DFT-LDA gives MgSnO2 in P4mm an effective mass of electrons of 0.57 m0. vdW-DF-C09 gives BaLaBiCl8 in C2 (remark: doubtful) an effective mass of electrons of 1.05 m0.